First-principles data

At the r2SCAN+rVV10 level, one Ar atom in hydrogenated a-SiCN containing 39 atom % H (Si36N22C28H54 supercell) (at one cell's bottleneck, in a ring of 12 Si, 5 C and 7 N atoms, centred 1.4 Å from the nearest atom of the undisturbed glass, closest contact Ar to H 2.29 Å) (remark: the glass is a bond-switching model) shows a jump distance of 6.8 Å, a largest shift in position of a glass atom from before to after the hop of 0.3 Å, a hopping barrier for that one jump from its shallower minimum, using coarser settings of 1.80 eV and a barrier height of that single hop above the lower of its two minima, at coarser numerical settings of 2.00 eV.
At the HSE06 level, O-vacancy defect near the interface of an amorphous HfO2 film on amorphous SiO2 (5.5 Å into the amorphous HfO2 from interface 1, at a site bonded to 3 Hf) (remark: one site in one model; a lower structure may be missing; this method missed its lab check) shows a (+2/+1) charge transition level above the a-HfO2 VBM of 3.72 eV, an E_CBM(a-HfO2) − ε(+2/+1) of 1.84 eV, a (+2/+1) charge transition level above the a-SiO2 VBM of 4.46 eV and an E_CBM(a-SiO2) − ε(+2/+1) of 3.01 eV.
At the PBEsol on rescaled r2SCAN geometries level, a free-standing 0.42 nm thick (0001) film of VSi2 (P6222) (2 atomic layers) (remark: this method missed its lab check on elements' work functions) shows a work function of 4.35 eV.
At the PBE0-D3(BJ)//ωB97X-D3(BJ) level, H⁻ loss from gaseous GeH2(thf) upon electron attachment to leave GeH(thf) (thf: tetrahydrofuran) (remark: not checked against measurements) shows a thermodynamic energy threshold E_thr at 0 K of 2.31 eV.
At the HSE06-D3(BJ)//r2SCAN+rVV10 level, the reaction [C6H5N]H* + MoO2Cl2 → [C6H5N]MoO2Cl* + HCl at a full inhibitor layer of aniline (bound by aniline → C6H6N* + H*; 1.4 per nm²) on amorphous SiO2 after drying, with exposed, strained Si and a free OH coverage of 1.4 per nm² (1.45 nm² cell) (remark: not checked against measurements; one patch of a glass that a learned potential made; the slab has a lower form) shows an apparent barrier (transition state vs. separated reactants) of 0.44 eV, an energy barrier with respect to the adsorbed state of 1.25 eV, a ΔE_rxn (separated reactants → adsorbed products) of -0.11 eV and a reaction energy from the separated reactants to the separated products of 0.26 eV.
At the optB88-vdW//r2SCAN+rVV10 level, the reaction [CH3O3S]* + Hf(NMe2)4 → NMe2* + [CH3O3S]Hf(NMe2)3* (Hf(NMe2)4 = tetrakis(dimethylamido)hafnium) at a full inhibitor layer of methanesulfonic acid (bound by MeSO3H → CH3SO3* + ½ H2; 5.7 per nm²), less one molecule per cell, on clean (0001) surface of ruthenium (1.57 nm² cell) (remark: not checked against measurements; a chelated product may be lower) shows a ΔE_rxn (separated reactants → adsorbed products) of -1.59 eV.
According to B2GP-PLYP-D3(BJ)//ωB97X-D3(BJ), the gas-phase ion-pair formation e⁻ + Rh(acac)(C4H6) → Rh(C4H6)⁺ + acac⁻ + e⁻ (acac: acetylacetonato, ligand: butadiene) (remark: not checked against measurements) has a thermodynamic energy threshold E_thr at 0 K of 7.90 eV.
At the r²SCAN level, decohesion between adjacent (101) planes in MgF2 (magnesium difluoride) (P42/mnm) (rutile-type structure, cut between atomic planes 1.00 Å apart, with F outermost on both sides) shows a cohesive stress at a rigid separation of 1.05 Å of 10.0 GPa, a cohesive stress at a rigid separation of 1.4 Å of 6.20 GPa, a cohesive stress at a rigid separation of 1.9 Å of 2.91 GPa, a cohesive stress at a rigid separation of 2.6 Å of 1.28 GPa and a cohesive stress at a rigid separation of 3.6 Å of 0.24 GPa.
At the r²SCAN level, cleavage fracture on a (10-10) plane decorated with As_N substitutional defects in AlN (aluminium nitride) (P63mc) (wurtzite structure, 1.62 As per nm² or 1 per 4 primitive cells of the plane, neutral cell, cut between atomic planes 1.79 Å apart, with Al and N outermost on both sides) shows an unrelaxed W_sep at large separation of 5.419 J m-2.
According to ωB97M-V//ωB97X-D3(BJ), the gas-phase electron-impact dissociative ionization e + CFBr3 → CFBr2⁺ + Br + 2e has a thermodynamic energy threshold E_thr at 0 K of 10.41 eV.
According to HSE06 on r2SCAN geometries, an O atom (bonded to 3 In; 3.95 Å from the defect) at interstitial H (charge -1; as a hydroxyl; nearest metals Ga at 2.5 Å, Zn at 2.5 Å, Ga at 2.9 Å, Zn at 2.9 Å and Zn at 3.2 Å) in low-density a-InGaZnO4 (ρ = 4.75 g/cm³) (remark: such values missed their lab check; a learned potential made the glass; metals trap two of the electrons, and in HSE06 such forms are almost never as stable as charge +1; includes a lasting rearrangement of the glass) has a C_Q(¹⁷O) of -5.33 MHz.
At the DD-RSH-CAM level, Se-site Ge (Ge_Se) in hexagonal cadmium(II) selenide shows a nearest-neighbour distance d_NN of Ge (neighbour: Cd), charge -1 of 2.56 Å and an off-centre displacement of the Ge atom at charge -1 of 0.10 Å.
According to r2SCAN+rVV10, a freestanding (111)-oriented Hf0.5Zr0.5O2 thin film 5 cation layers thick, cut from the ferroelectric orthorhombic Pca2_1 phase (polar axis c, Hf and Zr in alternate planes, with 1 × (O replaced by N on the positive face and H⁺ added on the negative face) per 45 Å² cell) (remark: not checked against measurements) has a distance between cation planes 1 and 2, counting from the positively polarised side of 2.908 Å, a distance between cation planes 2 and 3, counting from the positively polarised side of 2.948 Å, a distance between cation planes 3 and 4, counting from the positively polarised side of 2.953 Å and a distance between cation planes 4 and 5, counting from the positively polarised side of 2.937 Å.
According to ωB97M-V without VV10//ωB97X-D3(BJ), gaseous Ni(vtms)(CO)2 (name: dicarbonyl(vinyltrimethylsilane)nickel) (remark: not checked against measurements) has a static isotropic electronic polarizability α_iso of 21.3 Å³.
According to transition-state theory on r2SCAN+rVV10, a single Mo adatom on Ir(111) under 3% of biaxial compression (remark: not checked against measurements) has a per-path rate constant for hopping in the lowest-barrier direction at 25 °C of 51000 s⁻¹, a per-path rate constant for hopping in the lowest-barrier direction at 100 °C of 1.9e+06 s⁻¹, a per-path rate constant for hopping in the lowest-barrier direction at 250 °C of 1.2e+08 s⁻¹ and a per-path rate constant for hopping in the lowest-barrier direction at 400 °C of 1.2e+09 s⁻¹.
At the RPBE ΔSCF on r2SCAN+rVV10 geometries level, a C atom (bonded to 3 H and C, and to Ti of the surface) of intact adsorbed AlEt3 on clean C54-TiSi2(001) (coverage 0.64 per nm²) (remark: its lab check passed, but had no case like this; the thin slab distorts; the surface is metastable, as it has a lower form) shows a C 1s binding energy (referenced to the Fermi level, calibrated to one measured line) of 284.89 eV.
At the transition-state theory on rev-vdW-DF2//r2SCAN+rVV10 level, the reaction MoO2Cl2 → MoO2Cl* + Cl* at a full inhibitor layer of butyl(dimethylamino)dimethylsilane (bound by SiMe2(nBu)(NMe2) → SiC8H20N* + ½ H2; 2.0 per nm²), less one molecule per cell, on clean (110) surface of molybdenum (1.54 nm² cell, gas at 10 Pa) (remark: not checked against measurements; an upper limit; with estimated vibrations) shows a log10 of the reaction probability per surface collision at 400 °C of 0.0.
According to PBE0-D3(BJ)/SMD//B3LYP-D4 with no outer waters, the aqueous conversion of [MoO(HO2)(O2)2(H2O)]⁻ (roughly pentagonal bipyramidal, singlet, ligand bound by 5 O, protonated at O) to [MoO(HO2)(O2)2]⁻ (pentagonal pyramidal, singlet, ligand bound by 5 O, protonated at O) (balanced by liquid water; ligand, in any protonation state: peroxide) (remark: not checked against measurements) has a standard Gibbs free energy change at 25 °C of -13.2 kJ/mol.
According to r2SCAN+rVV10, the etch step (*Ge)(*GeH)(*Si)Si(OH) + H2O(g) → (*GeH)(*Si)Si(OH)2 + *GeH (H2O breaking the Si-Ge back bond) on OH/H-terminated Si0.5Ge0.5(100) (OH on Si and H on Ge in each dimer, alternating sides of the row) (at the Si that starts bonded to O at 1.66, Si at 2.36, Ge at 2.39 and Ge at 2.47 Å, whose 2.39 Å bond breaks, 1.22 nm² cell) (remark: not checked against measurements; one random arrangement of the alloy) has an energy of adsorption before reaction (negative = favourable) of -0.70 eV, a relative energy of the product (separated reactants = 0) of -0.34 eV and an energy of reaction from isolated reactants to product at the most favorable site sampled of -0.42 eV.
According to HSE06 (relaxed in HSE06) + transition-state theory with r2SCAN prefactors, an O vacancy in amorphous In-Ga-Zn oxide (In:Ga:Zn = 4:2:3) (168-atom sample no. 2) (remark: a learned potential made the glass; not checked against measurements) has a log10 D_eff [cm²/s] (T = 100 °C, E_F = CBM, trapping at q = 0) of -16.9, a log10 D_eff [cm²/s] (T = 200 °C, E_F = CBM, trapping at q = 0) of -13.6, a log10 D_eff [cm²/s] (T = 300 °C, E_F = CBM, trapping at q = 0) of -11.4 and a log10 D_eff [cm²/s] (T = 400 °C, E_F = CBM, trapping at q = 0) of -9.8.
At the LAK on r2SCAN geometries level, SnO2 (tetragonal, P42/mnm) with 2.08% Ge occupancy of the Sn site (5.7×10²⁰ cm⁻³) (periodic array of neutral dopants, at the undoped r2SCAN lattice, no spin-orbit coupling) (remark: not checked against measurements) shows an E_V(doped) − E_V(undoped) with the host cores aligned of 0.030 eV, an unfolded spectral weight of the valence band maximum of 98 %, a percentage contribution of germanium to the valence band maximum (VBM) of 0.0 %, a doping-induced conduction band edge shift (aligned at the host cores) of -0.043 eV, an unfolded spectral weight of the conduction band minimum of 100 % and a percentage contribution of germanium to the conduction band minimum (CBM) of 1.5 %.
According to a collision-limit estimate on CCSD(T)//PBE0-D3(BJ), the gas-phase reaction ZnHF → ZnH + F (remark: not checked against measurements) has a log10 of the upper limit to the high-pressure-limit rate constant (s⁻¹) at 200 °C of -43.2, a log10 of the upper limit to the high-pressure-limit rate constant (s⁻¹) at 300 °C of -32.8 and a log10 of the upper limit to the high-pressure-limit rate constant (s⁻¹) at 400 °C of -25.4.
According to r²SCAN, P trapped at a vacancy of Ti in TiAl (P4/mmm) (P next to 7 Ti and 5 Al, one Al atom moved from its own site to a site of Ti) (remark: run without spin, though r2SCAN would give the crystal moments) has a partial charge on phosphorus from Bader analysis of -1.85 e and a P Bader volume of 23.0 Å³.
According to PBEsol ΔSCF on r2SCAN+rVV10 geometries, an O atom (in C4H12HfO4; bonded to C and Hf, and to Si of the surface; one of 2 alike) of reacted Hf(OMe)4 (turned into C4H12Cl2HfO4 (with Cl2 from the slab, on Si)) on Si(100)-(2×1) with the dangling bond of every dimer atom saturated by one Cl (coverage 0.85 per nm²) (remark: its lab check passed, but had no case like this; other products may be lower) has a BE(O 1s) relative to E_vac of the surface prior to adsorption (single-line experimental calibration) of 537.90 eV.